Computed values

Zr3Au3Cu2 in P-62m
functional: SevenNet-l3i5 (machine-learned potential)
remark: doubtful: it relaxed to a cell whose proportions differ from the given one's by over 8%
C44: 44.80 GPa
Poisson's ratio (Voigt–Reuss–Hill average): 0.370
polycrystalline longitudinal sound velocity: 3.827 km s⁻¹
speed of sound (shear waves, polycrystal): 1.736 km s⁻¹
Debye temperature derived from elastic moduli: 220.8 K

Ru4Au5 in I4/mmm
functional: MACE-MPA-0 (machine-learned potential)
formation energy per atom: 0.29 eV per atom